DFT results

At the PBEsol on rescaled r2SCAN geometries level, a pair of carbon and nitrogen interstitials in copper in Fm-3m, No. 225 (supercell, N_sites = 108) (remark: not checked against measurements; may not be converged with the k-mesh; only an order of magnitude, with no vibrational entropy) shows a log₁₀ K_pair at 100 °C (dilute-limit equilibrium ratio of pair concentration to the product of isolated-solute concentrations, all per host atom) of 2.5 and a log₁₀ K_pair at 400 °C (dilute-limit equilibrium ratio of pair concentration to the product of isolated-solute concentrations, all per host atom) of 1.9. According to r²SCAN, the substitutional-interstitial Ru-O pair (Ru on the Al site) in aluminium in Fm-3m, No. 225 (supercell, N_sites = 108) (remark: not checked against measurements; may not be converged with the k-mesh; only an order of magnitude, with no vibrational entropy) has a log₁₀ K_pair at 100 °C (dilute-limit equilibrium ratio of pair concentration to the product of isolated-solute concentrations, all per host atom) of 2.0 and a log₁₀ K_pair at 400 °C (dilute-limit equilibrium ratio of pair concentration to the product of isolated-solute concentrations, all per host atom) of 1.7. According to r²SCAN, the Al-O pair (Al on Mo's site and interstitial O) in Mo in Im-3m (108-site supercell) (remark: not checked against measurements; the interaction reaches far, so further shells and periodic images may matter; only an order of magnitude, with no vibrational entropy) has a log₁₀ K_pair at 100 °C (dilute-limit equilibrium ratio of pair concentration to the product of isolated-solute concentrations, all per host atom) of 15.0 and a log₁₀ K_pair at 400 °C (dilute-limit equilibrium ratio of pair concentration to the product of isolated-solute concentrations, all per host atom) of 8.5. At the r²SCAN level, the N-O pair (interstitial N and interstitial O) in CuAl2 in I4/mcm (θ phase structure, 96-site supercell) (remark: not checked against measurements; only an order of magnitude, with no vibrational entropy) shows a log₁₀ K_pair at 100 °C (dilute-limit equilibrium ratio of pair concentration to the product of isolated-solute concentrations, all per host atom) of 2.8 and a log₁₀ K_pair at 400 °C (dilute-limit equilibrium ratio of pair concentration to the product of isolated-solute concentrations, all per host atom) of 1.9. At the RPBE on rescaled r2SCAN geometries level, the Ti-N pair (Ti on Ir's site and interstitial N) in Ir in Fm-3m (108-site supercell) (remark: not checked against measurements; only an order of magnitude, with no vibrational entropy) shows a log₁₀ K_pair at 100 °C (dilute-limit equilibrium ratio of pair concentration to the product of isolated-solute concentrations, all per host atom) of 4.9 and a log₁₀ K_pair at 400 °C (dilute-limit equilibrium ratio of pair concentration to the product of isolated-solute concentrations, all per host atom) of 3.0. According to PBEsol on rescaled r2SCAN geometries, a pair of substitutional Cu and In atoms on the Ag sublattice of metallic silver in Fm-3m, No. 225 (supercell, N_sites = 108) (remark: not checked against measurements; only an order of magnitude, with no vibrational entropy) has a log₁₀ K_pair at 100 °C (dilute-limit equilibrium ratio of pair concentration to the product of isolated-solute concentrations, all per host atom) of 1.7 and a log₁₀ K_pair at 400 °C (dilute-limit equilibrium ratio of pair concentration to the product of isolated-solute concentrations, all per host atom) of 1.6. At the r²SCAN level, the Ti_Al–C_Ni pair with C off-center in nickel monoaluminide in Pm-3m, No. 221 (CsCl-type structure, 108-site supercell) (remark: not checked against measurements; the lone C has another site of nearly the same energy; may include binding to the vacancy beside C; only an order of magnitude, with no vibrational entropy) shows a log₁₀ K_pair at 100 °C (dilute-limit equilibrium ratio of pair concentration to the product of isolated-solute concentrations, all per host atom) of 13.0 and a log₁₀ K_pair at 400 °C (dilute-limit equilibrium ratio of pair concentration to the product of isolated-solute concentrations, all per host atom) of 7.6. According to RPBE on rescaled r2SCAN geometries, the interstitial O-O pair in metallic rhodium in Fm-3m, No. 225 (supercell, N_sites = 108) (remark: not checked against measurements; the interaction reaches far, so further shells and periodic images may matter; only an order of magnitude, with no vibrational entropy) has a log₁₀ K_pair at 100 °C (dilute-limit equilibrium ratio of pair concentration to the product of isolated-solute concentrations, all per host atom) of 4.0 and a log₁₀ K_pair at 400 °C (dilute-limit equilibrium ratio of pair concentration to the product of isolated-solute concentrations, all per host atom) of 2.3. At the r²SCAN level, the substitutional-interstitial Al-H pair (Al on the Ru site) in elemental ruthenium in P6_3/mmc, No. 194 (supercell, N_sites = 96) (remark: not checked against measurements; only an order of magnitude, with no vibrational entropy) shows a log₁₀ K_pair at 100 °C (dilute-limit equilibrium ratio of pair concentration to the product of isolated-solute concentrations, all per host atom) of 1.7 and a log₁₀ K_pair at 400 °C (dilute-limit equilibrium ratio of pair concentration to the product of isolated-solute concentrations, all per host atom) of 1.4.